Simulation summary

crystal; system; functional; remark; net spin on the atom (in its Voronoi cell) [electrons]
ferroelectric orthorhombic HfO2; Sr-N pair (SrHf–NO), charge 0, spin 1/2, on the O site with 3 Hf at a mean 2.10 Å, about C1 symmetry, nucleus: Hf with 7 O at 1.99 to 2.66 Å and 1 N at 2.17 Å, 2.17 Å from the atom with the most spin; PBEsol on HSE06 geometries; the electron may be partly the host's own; -0.001
4H-SiC; Ta in an interstitial position (Ta(i)), 4H polytype, charge +2, spin 1/2, about Cs symmetry, nucleus: Si with 3 C at 1.76 to 1.92 Å and 1 Ta at 2.26 Å, 2.26 Å from the atom with the most spin; PBEsol on HSE06 geometries; -; -0.005